Computed values

Within DFT-PBEsol, PdPtMg₂ in P4/mmm is found to have an elastic stiffness constant C13 of 106.6 GPa, an elastic stiffness constant C33 of 141.7 GPa, an elastic stiffness constant C44 of 80.03 GPa, a VRH Poisson's ratio of 0.308, a polycrystalline longitudinal elastic wave velocity vl of 4.519 km/s and a transverse sound velocity vt of the polycrystalline aggregate of 2.380 km/s.

Within DFT-r2SCAN, In₂ZnLaCd in I-4m2 is found to have a volume of 24.7 Å^3/atom.

AlCuBe₂Te₄ in I-42m (P = 1.5 GPa) was studied in DFT-r2SCAN, where its ΔV/V0 equals -2.424 %.

VTaZnO₆ in P1 was studied in DFT-HSE06, where its bulk modulus K equals 34 GPa.